{"compound": "AlH(C5H7O2) on the Al-terminated NiAl(100) surface", "system": "acac: acetylacetonate", "method": "rev-vdW-DF2", "d(Al–H) in the adsorbate [Å]": 1.59}